DFT results

1. Sr2Ni2SnSi3 [Cm], -1.5% uniaxial strain along [100]: vdW-DF-C09 density of states within about 0.4 eV of the Fermi energy 0.449 states/eV per atom
2. Rb2WClI2Br3 [Fmm2], +1% uniaxial strain along [100], other dimensions held: r²SCAN density of states within about 0.2 eV of the Fermi energy 1.182 states/eV per atom